DFT results

crystal, system, functional, remark, result
gaseous ZnCl, name: zinc monochloride, PBE0-D3(BJ)//ωB97X-D3(BJ), not checked against measurements, vertical ionization energy 9.07 eV; adiabatic ionization energy 8.97 eV; vertical electron affinity 1.83 eV; adiabatic electron affinity 2.06 eV; anion vertical detachment energy 2.45 eV
gaseous RuH2(PF3)2, name: dihydridobis(trifluorophosphine)ruthenium, B2GP-PLYP-D3(BJ)//ωB97X-D3(BJ), not checked against measurements, vertical ionization energy 9.15 eV; adiabatic ionization energy (the cation is rearranged) 8.40 eV; vertical electron affinity 1.08 eV; adiabatic electron affinity 2.10 eV; anion vertical detachment energy 4.49 eV
gaseous IrCp(SMe2), name: (cyclopentadienyl)(dimethyl sulfide)iridium, r2SCAN-D4//ωB97X-D3(BJ), not checked against measurements; a ground state's spin is unsure, vertical ionization energy 6.11 eV; adiabatic ionization energy 5.90 eV; vertical electron affinity 0.05 eV; adiabatic electron affinity 0.70 eV
gaseous SnMe3Br, name: bromotrimethyltin, r2SCAN-D4//ωB97X-D3(BJ), not checked against measurements, vertical ionization energy 9.17 eV; adiabatic ionization energy 8.79 eV; adiabatic electron affinity 0.44 eV; anion vertical detachment energy 1.92 eV
gaseous CHF2CF2CH2F, "name: 1,1,2,2,3-pentafluoropropane", r2SCAN-D4//ωB97X-D3(BJ), this method's mean absolute error is over its lab check's limit, vertical ionization energy 11.53 eV
gaseous PO2Cl, name: chlorodioxophosphorus, CCSD(T)//ωB97X-D3(BJ), not checked against measurements, vertical ionization energy 12.44 eV; adiabatic ionization energy 12.15 eV; vertical electron affinity 0.58 eV; adiabatic electron affinity 2.09 eV; anion vertical detachment energy 3.37 eV
gaseous IrF2Cl2, name: dichlorodifluoroiridium, PBE0-D3(BJ)//ωB97X-D3(BJ), not checked against measurements, vertical ionization energy 11.25 eV; vertical electron affinity 4.17 eV; adiabatic electron affinity 4.32 eV; anion vertical detachment energy 4.53 eV
gaseous Ga(OAc), name: (acetato)gallium, ωB97M-V//ωB97X-D3(BJ), not checked against measurements, vertical ionization energy 9.26 eV; adiabatic ionization energy 8.98 eV
gaseous RhF, name: rhodium monofluoride, B2GP-PLYP-D3(BJ)//ωB97X-D3(BJ), not checked against measurements, vertical ionization energy 9.28 eV; adiabatic ionization energy 9.16 eV; vertical electron affinity 1.15 eV
gaseous Sb(NMe2)3, name: tris(dimethylamido)antimony, r2SCAN-D4//ωB97X-D3(BJ), not checked against measurements, vertical ionization energy 6.97 eV; adiabatic ionization energy 6.82 eV
gaseous SiF(OH), name: fluoro(hydroxo)silicon, CCSD(T)//ωB97X-D3(BJ), not checked against measurements, vertical ionization energy 10.55 eV; adiabatic ionization energy 9.91 eV
gaseous WF3Cl, name: chlorotrifluorotungsten, r2SCAN-D4//ωB97X-D3(BJ), not checked against measurements; a ground state's spin is unsure, vertical ionization energy 9.10 eV; adiabatic ionization energy 8.32 eV; vertical electron affinity 1.56 eV; adiabatic electron affinity 2.12 eV
gaseous CuCp(NMe3), name: (cyclopentadienyl)(trimethylamine)copper, r2SCAN-D4//ωB97X-D3(BJ), not checked against measurements; the double hybrid and the other functionals disagree, vertical ionization energy 6.50 eV
gaseous ZnBr, name: zinc monobromide, CCSD(T)//ωB97X-D3(BJ), not checked against measurements, vertical ionization energy 8.73 eV; adiabatic ionization energy 8.64 eV; vertical electron affinity 1.99 eV; adiabatic electron affinity 2.24 eV; anion vertical detachment energy 2.70 eV
gaseous TiCl4(OH2), name: aquatetrachlorotitanium, ωB97M-V//ωB97X-D3(BJ), not checked against measurements, vertical ionization energy 11.12 eV; adiabatic ionization energy 10.06 eV; vertical electron affinity 2.45 eV; adiabatic electron affinity 3.10 eV
gaseous TeCl(NHMe), name: chloro(methylamido)tellurium, PBE0-D3(BJ)//ωB97X-D3(BJ), not checked against measurements, vertical ionization energy 8.35 eV; adiabatic ionization energy 8.01 eV; vertical electron affinity 0.23 eV; adiabatic electron affinity 1.47 eV; anion vertical detachment energy 2.88 eV